First-principles data

hybrid DFT (HSE06) predicts that Hf at the Ga position complexed with Li at the Ga position in monoclinic Ga₂O₃ (charge +1, spin 1, on the Ga site with 4 O at a mean 1.84 Å and the Ga site with 6 O at a mean 2.00 Å, about C1 symmetry, nucleus: Ga with 4 O at 1.82 to 1.89 Å, 3.55 Å from the atom with the most spin) (remark: the sign means little, as η is near 1) has a quadrupole coupling eQVzz/h of ⁶⁹Ga of -23.3 MHz and a field-gradient asymmetry η of 0.95.
PBEsol on HSE06 geometries predicts that an interstitial Ag atom in GaN (charge +2, spin 1/2, about Cs symmetry, nucleus: Ga with 4 N at 1.94 to 1.96 Å, 2.68 Å from the atom with the most spin) has a quadrupole coupling eQVzz/h of ⁶⁹Ga of -2.78 MHz and a net spin on the atom (in its Voronoi cell) of -0.001 electrons.